Formula & Functional & Remark & Energy of reaction with all species adsorbed separately [eV] \\
\hline
dissociation of adsorbed CH$_3$C(C)C(C)CH$_2$ into adsorbed CH$_3$C(C)C(C)CH and H on Ru(10-11) & RPBE//rev-vdW-DF2 & not checked against measurements & 0.12 \\
BCl* → B* + Cl* on Mo(110) & r2SCAN+rVV10//rev-vdW-DF2 & not checked against measurements & -0.87 \\